Calculated properties

formula & case & theory & remark & result \\
\hline
SiO2 on Si(001) (model 3) & Si atom (bonded to 1 H at 1.49 Å, 1 O at 1.62 Å and 2 Si at 2.30 to 2.32 Å; bonded to the added H; 2.6 Å into the Si from the interface) at a regular Si-Si bond with added 2 H (charge 0; 0.6 Å into the Si from the interface) in a stack & HSE06 ΔSCF & atoms' shifts narrowly missed their lab check; one small model of the interface; atoms move off their sites; a lower structure may be missing; the frozen core made Si's shifts 12% too large in test molecules & Si 2p core-level shift relative to the mean binding energy inside defect-free Si 0.77 eV \\
dissociation of adsorbed SiClF into SiF* and Cl* on Si-terminated Mo3Si(110) & - & harmonic transition-state theory on optB88-vdW//rev-vdW-DF2 & the same calculation in rev-vdW-DF2 missed its lab check on barriers & base-10 logarithm of the forward reaction rate constant in s⁻¹ at 200 °C 7.9; base-10 logarithm of the forward reaction rate constant in s⁻¹ at 300 °C 8.8; base-10 logarithm of the forward reaction rate constant in s⁻¹ at 400 °C 9.4; log10 of the backward rate constant in site⁻¹ s⁻¹ at 300 °C and unit coverages 9.7 \\